Simulation summary

At the RPBE ΔSCF on r2SCAN+rVV10 geometries level, a surface Ta atom (bonded to 10 Ta, and to Cl of the adsorbate; 0.1 Å above the adsorbate-free surface's top heavy atom; one of 6 alike) beside reacted Cl2 (split into 2 × Cl (on Ta)) on clean Ta(110) (θ = 0.81 nm⁻²) (remark: other products may be lower) shows a Ta 4f7/2 BE (vs. EF, one-point calibration to experiment) of 22.03 eV and a Ta 4f7/2 binding energy shift relative to the substrate peak of 0.46 eV.